Rhenium incorporated on the silicon sublattice (Re_Si) in β-trisilicon tetranitride (net spin 0 μB at charge -1 and 1 μB at charge -2, in a metastable form at charge -2) was studied in r²SCAN (remark: one charge is never the lowest (negative U); such values missed their lab check), where its emission width at 0 K (hole capture at charge -2) equals 0.48 eV.

Within PBEsol ΔSCF on HSE06 geometries, a Ga atom (bonded to 4 O at 1.82 to 1.86 Å; 6.5 Å into the amorphous InGa3Zn2O8 from the interface) in a stack of amorphous HfO2/amorphous InGa3Zn2O8 heterostructure (remark: atoms' shifts narrowly missed their lab check; one small model of the interface) is found to have a core-level Ga 2p binding-energy shift (relative to the mean line inside the amorphous InGa3Zn2O8) of 0.02 eV, an initial-state part of the Ga 2p shift (relative to the mean line inside the amorphous InGa3Zn2O8) of 0.03 eV and a final-state (screening) part of the Ga 2p shift (relative to the mean line inside the amorphous InGa3Zn2O8) of -0.01 eV.

the reaction N2* → 2 N* on Ni/Si-terminated NiSi(111) was studied in RPBE//rev-vdW-DF2 (remark: the reactant is unbound in this method, so this means little), where its activation barrier from the adsorbed reactant equals 1.03 eV.

Within PBEsol ΔSCF on r2SCAN+rVV10 geometries, a surface Ru atom (bonded to H and 9 Ru, and to C of the adsorbate; level with the adsorbate-free surface's top heavy atom; one of 4 alike) beside the adsorbed product of the step ZnEt* → Zn* + Et* (earlier: ZnEt2 dissociates at its bond to Et) on clean Ru(0001) (coverage 0.99 per nm²) (remark: its lab check passed, but had no case like this; the product may have lower forms) is found to have a core-level Ru 3d5/2 binding energy (from the Fermi level, calibrated to one measured line) of 279.81 eV and a core-level Ru 3d5/2 binding-energy shift (relative to the substrate's own line) of -0.18 eV.

WI4 on the (110) surface of tungsten was studied in rev-vdW-DF2 (remark: some starts fell apart, so it may be short-lived), where its zero-point energy change on adsorption equals 0.02 eV, its net Bader charge on the adsorbate equals -1.12 e, its work function change on adsorption (one adsorbate per 1.14 nm²) equals -0.97 eV and its highest harmonic wavenumber of the adsorbate equals 160 cm-1.

The etch step (*O)3SiCl + HF(g) + H2O(g) → (*O)2SiClF + *OH + H2O(g) (HF breaking the Si-O back bond, with H2O as the proton's relay) on α-cristobalite SiO2(101) with 4.9 single silanols per nm² (1.63 nm² cell) was studied in RPBE//r2SCAN+rVV10 (remark: r2SCAN+rVV10 missed its lab check on barriers; a higher saddle may lie on the way; a lower path may exist), where its activation barrier (from the adsorbed state) equals 1.98 eV, its transition-state energy (relative to the separated reactants) equals 1.19 eV and its reverse barrier (from the adsorbed products) equals 0.71 eV.

The reaction [C2H5S]* + MoCl5 → Cl* + [C2H5S]MoCl4 at a full inhibitor layer of ethanethiol (bound by EtSH + OH* → C2H5S* + H2O; 4.5 per nm²), less one molecule per cell, on amorphous Al2O3 with 7.2 OH per nm² (1.11 nm² cell) was studied in rev-vdW-DF2//r2SCAN+rVV10 (remark: not checked against measurements; one patch of a glass that a learned potential made; the slab has a lower form), where its reaction energy (from the separated reactants to the separated products) equals -0.81 eV.

Within r²SCAN, a Zn atom (bonded to 4 O; 3.81 Å from the defect) at an O vacancy (charge 0; the missing O was bonded to 3 In; nearest metals In at 1.7 Å, In at 1.8 Å, In at 2.1 Å, Zn at 3.1 Å and In at 3.2 Å) in amorphous form of InGaZnO4 (remark: not checked against measurements; a learned potential made the glass; with the core hole its sign may differ) is found to have an initial-state Zn 1s binding-energy shift (relative to its element's mean in the defect-free film) of 0.34 eV and an initial-state Zn 1s binding-energy shift (relative to the same atom without the defect) of -0.14 eV.